Within DFT (r2SCAN), AgCuIn<sub>2</sub>S<sub>4</sub> (I-42m, No. 121) is found to have a mean Bader basin volume (Ag) of 22.2 Å³, a mean Bader basin volume (Cu) of 14.2 Å³, a mean Bader basin volume (In) of 19.1 Å³ and a mean Bader basin volume (S) of 26.9 Å³.
Mg<sub>4</sub>PdAg (P4/mmm, No. 123) was studied in DFT (r2SCAN), where its mean Bader basin volume (Mg) equals 7.8 Å³, its mean Bader basin volume (Pd) equals 40.3 Å³ and its mean Bader basin volume (Ag) equals 38.9 Å³.
SrMg<sub>4</sub>AgIn<sub>2</sub> (R-3m, No. 166) was studied in DFT (r2SCAN), where its mean Bader basin volume (Sr) equals 22.2 Å³, its mean Bader basin volume (Mg) equals 9.8 Å³, its mean Bader basin volume (Ag) equals 38.0 Å³ and its mean Bader basin volume (In) equals 49.0 Å³.
Within DFT (r2SCAN), RuIrS4 (P21/c) is found to have a mean Bader basin volume (Ru) of 13.4 Å³, a mean Bader basin volume (Ir) of 15.1 Å³ and a mean Bader basin volume (S) of 15.6 Å³.
h-erbium manganite was studied in r2SCAN+U, where its mean Bader basin volume (Er) equals 12.1 Å³, its mean Bader basin volume (Mn) equals 9.2 Å³ and its mean Bader basin volume (O) equals 13.1 Å³.
Ba<sub>2</sub>FeO<sub>3</sub>Br (P4/nmm, No. 129) was studied in r2SCAN+U+rVV10, where its mean Bader basin volume (Ba) equals 23.0 Å³, its mean Bader basin volume (Fe) equals 8.8 Å³, its mean Bader basin volume (O) equals 14.0 Å³ and its mean Bader basin volume (Br) equals 33.2 Å³.
Within DFT (r2SCAN), Hf6Sn2As (P-62m) is found to have a mean Bader basin volume (Hf) of 18.0 Å³, a mean Bader basin volume (Sn) of 28.7 Å³ and a mean Bader basin volume (As) of 23.1 Å³.
Within DFT (r2SCAN), Cu<sub>3</sub>O<sub>3</sub>F (P-1, No. 2) is found to have a mean Bader basin volume (Cu) of 9.6 Å³, a mean Bader basin volume (O) of 11.2 Å³ and a mean Bader basin volume (F) of 10.9 Å³.